DFT results

| compound | theory | remark | spread (1σ) over sites in the smallest single-hop diffusion barrier of H among the cations, charge state 0 [eV] |
|---|---|---|---|
| an O vacancy holding two H in amorphous In-Ga oxide (In:Ga = 2:1) | DFT (r2SCAN) | a learned potential made the glass; not checked against measurements; in r2SCAN it would probably ionise first at most sites | 0.45 |